Computed values

Compound & Symmetry & Case & Method & Remark & Result \\
\hline
orthorhombic Cu$_2$ZnAl$_2$ & Pmmn, No. 59 & - & SevenNet-l3i5 (machine-learned potential) & - & G$_{Hill}$ 29.59 GPa; isotropic Young's modulus in the Voigt–Reuss–Hill (VRH) scheme 81.14 GPa; Poisson's ratio ν$_H$ in the Hill approximation 0.371; longitudinal sound velocity v$_l$ (polycrystalline) 5.107 km/s; transverse sound velocity v$_t$ of the polycrystalline aggregate 2.313 km/s; θ$_D$ from the mean sound velocity 316.3 K \\
monoclinic Co$_2$Ag$_2$Cu$_3$(1 0 0) surface & C2/m, No. 12 & 8.5 Å film & DFT-PBEsol & - & density of states within about 0.2 eV of the Fermi energy 0.939 states/eV per atom; spin polarization around the Fermi energy -70.45 %; largest on-site spin moment 1.838 μ_B \\
HgZn5Te6 & R3 & Br substituting for Te (site 2 of 4), 1 in 12 & PET-MAD-S 1.6 (machine-learned potential) & doubtful: this method may have relaxed the cell to another structure than the given one & substitution energy 0.2 eV \\
rhombohedral Y$_3$Mn$_3$S$_8$ & R-3m, No. 166 & - & DFT-PBEsol & not the ground state & lattice constant a 7.630 Å; cell length c 18.28 Å \\